First-principles data

With MACE-MPA-0 (machine-learned potential), we obtain for the (010) face of BaO₆Br₂ (C2/c, #15) (thickness t = 8.1 Å) a specific surface energy of 0.32 J/m^2. Calculations on the (100) face of SnGaAu₂La (P4/nmm, #129) (thickness t = 6.8 Å) with DFT (LDA) yield a calculated bandgap of 0.00 eV. With DFT-HSE06, we obtain for the (112̄0) face of ordered Ba₀.₇₅Ca₀.₂₅ (P6̄m2, #187) (thickness t = 6.3 Å) a calculated bandgap of 0.00 eV. With DFT (LDA), we obtain for La6AgGa (I4/mmm) a density of states within about 0.2 eV of the Fermi energy of 1.179 states/eV per atom. Calculations on As_P (site 3 of 3) in Pt₄SrP₆ (C2/c, #15) (1 out of 24) with vdW-DF3-opt1 yield a calculated maximum gap around the Fermi energy of 0.319 eV and a calculated E_LUMO − E_HOMO of 0.319 eV. Calculations on ZrMnAgS₄ (Imma, #74) with MACE-MPA-0 (machine-learned potential) (remark: not the ground state) yield a cell volume per atom of 21.2 A^3/atom. With evGW0@r²SCAN, we obtain for RbInBr2 (C2/c) a calculated bandgap of 3.86 eV. With DFT-HSE06, we obtain for the (001) face of Ta₂CuO₆ (P1̄, #2) (thickness t = 11.9 Å) (remark: not the ground state) a net magnetization of 0.11 μB/atom. With SOGGA, we obtain for the (001) face of Pd₈Pt₂Rh (C2/m, #12) (thickness t = 17.7 Å) a calculated bandgap of 0.00 eV. With r²SCAN-L, we obtain for a sheet of BiTeSe4 (P-1) (2 layers) an E_vac − EF of 5.79 eV. Calculations on the (100) surface of La2RhAl4Ge2 (I4/mmm) (8.5 Å film) with DFT-PBEsol yield a density of states within about 0.2 eV of the Fermi energy of 0.585 states/eV per atom. Calculations on Co substituting for Cr in MgMnCr4Se8 (I-4m2) (1 in 8) with DFT-PBEsol yield a total spin magnetic moment of the cell of 31 μB and a maximum atom-resolved spin moment of 4.089 μB. With PET-MAD-S 1.6 (machine-learned potential), we obtain for I_S (next to 4 Cd) in ZnCd₃S₂Te₂ (Pm, #6) (1 out of 8) a substitution energy E_sub of 0.71 eV. Calculations on Ga₂InAl₅Sb₄As₄ (P1, #1) with SevenNet-l3i5+D3(BJ) (machine-learned potential) yield a longitudinal acoustic velocity (polycrystalline average) of 4.147 km s⁻¹, a polycrystalline transverse sound velocity of 1.797 km s⁻¹ and a Debye temperature (elastic) of 201.8 K. Calculations on N_P in TaP (I4₁md, #109) (1 out of 18) with r²SCAN0+SOC yield a calculated E_LUMO − E_HOMO of 0.091 eV. Calculations on the (112̄0) face of CrKO₂ (P6₃/mmc, #194) (thickness t = 4.6 Å) with DFT-PBEsol (remark: not the ground state) yield a net magnetization of 0.75 μB/atom. Calculations on Ge_P (next to 4 Ga) in ordered In₀.₁₂₅Ga₀.₈₇₅P (I4̄m2, #119) (1 out of 16) with r²SCAN+D3(BJ)-ATM yield a calculated maximum gap around the Fermi energy of 1.448 eV and a calculated E_LUMO − E_HOMO of 0.000 eV. With DFT-r2SCAN, we obtain for Zn_Fe in NiCo₈Fe (Pm, #6) (1 out of 4) a substitution energy E_sub of -0.07 eV. With DFT-r2SCAN, we obtain for Cu_Sn in Hg₃SnS₄ (I4̄2m, #121) (1 out of 4) a substitution energy E_sub of -0.70 eV. Calculations on the (110) face of Zn₅ScMg₄ (P4/mmm, #123) (thickness t = 9.2 Å) with DFT (LDA) (remark: doubtful: it includes the strain energy of another functional's geometry) yield a specific surface energy of 1.01 J/m^2. With SCAN+rVV10, we obtain for Te_S in HgAg₂SiSSe₃ (Cm, #8) (1 out of 4) (remark: doubtful: it includes the strain energy of another functional's geometry) a substitution energy E_sub of 0.93 eV. With DFT-PBEsol, we obtain for Hᵢ⁰ in CoHgC₄N₄S₄ (C2, #5) (28-site supercell) (remark: doubtful: it relaxed to a cell whose proportions differ from the given one's by over 8%) a calculated maximum gap around the Fermi energy of 0.421 eV and a calculated E_LUMO − E_HOMO of 0.316 eV. Calculations on the (101) face of Co₃ZrSc₂ (P4/mmm, #123) (thickness t = 11.8 Å) with DFT-r2SCAN yield a net magnetization of 0.24 μB/atom. With DFT-r2SCAN, we obtain for the (101) face of RhFe₂Zr₃ (P4/mmm, #123) (thickness t = 12.0 Å) a specific surface energy of 2.12 J/m^2. With DFT-r2SCAN, we obtain for Ga_Ru in RuNiLaBaO₆ (I4̄, #82) (1 out of 4) a lattice parameter a of 5.541 Å, a length of lattice vector c of 8.017 Å, an avg. dopant–NN distance (6 neighbors) of 2.000 Å and a volumetric strain based on volume per atom of -1.489 %. With DFT-HSE06, we obtain for Se_P (site 6 of 6) in Ga₂InP₃ (Pm, #6) (1 out of 12) (remark: doubtful: it includes the strain energy of another functional's geometry) a substitution energy E_sub of 0.78 eV. Calculations on BaSi₂ (P6/mmm, #191) with DFT-HSE06 yield a density of states within about 0.4 eV of the Fermi energy of 0.468 states/eV per atom. Calculations on the (100) face of Sc₃Mg₅ (I4/mmm, #139) (thickness t = 12.6 Å) with DFT-HSE06 yield a calculated bandgap of 0.00 eV. Calculations on the (100) face of Ni₄PtCo₂ (Imm2, #44) (thickness t = 5.1 Å) with WC yield a density of states within about 0.2 eV of the Fermi energy of 1.483 states/eV per atom, a spin polarization near EF of -77.88 % and a maximum atom-resolved spin moment of 2.040 μB. With DFT-HSE06, we obtain for La6Cu3Zn10In2Ga9 (P1) (middle pair) (remark: doubtful: it includes the strain energy of another functional's geometry) an E_int of the pair (< 0 for attraction) of 0.175 eV. Calculations on BiCa (P6₃/mmc, #194) with DFT-r2SCAN yield a lattice parameter a of 4.896 Å, a length of lattice vector c of 6.706 Å, a mass per unit volume of 5.942 g/cm^3, a mean distance to the closest neighbouring atom of 3.286 Å and a shortest interatomic distance of 3.286 Å. With BEEF-vdW, we obtain for the (101) face of PdNb₂ (I4/mcm, #140) (thickness t = 4.0 Å) (remark: doubtful: it includes the strain energy of another functional's geometry) a specific surface energy of 1.90 J/m^2.